DFT results

At the r2SCAN level, orthorhombic Ga<sub>5</sub>CuTi<sub>6</sub> (Cmmm, no. 65) shows an average Bader charge of Ti of 0.99 e, an average Bader charge of Cu of -0.97 e and an average Bader charge of Ga of -1.00 e.

At the r2SCAN+U+rVV10 level, tetragonal CuTl<sub>2</sub>CsBr<sub>5</sub> (I422, no. 97) shows an average Bader charge of Cs of 0.84 e, an average Bader charge of Tl of 0.72 e, an average Bader charge of Cu of 0.73 e and an average Bader charge of Br of -0.60 e.

According to r2SCAN, hexagonal Ir<sub>3</sub>Y<sub>2</sub>Ge (P6<sub>3</sub>/mmc, no. 194) has an average Bader charge of Y of 1.67 e, an average Bader charge of Ir of -1.17 e and an average Bader charge of Ge of 0.16 e.

According to r2SCAN, tetragonal In<sub>3</sub>Pt<sub>4</sub>La<sub>2</sub>Ge (P-4m2, no. 115) has an average Bader charge of La of 1.68 e, an average Bader charge of Pt of -1.26 e, an average Bader charge of In of 0.51 e and an average Bader charge of Ge of 0.11 e.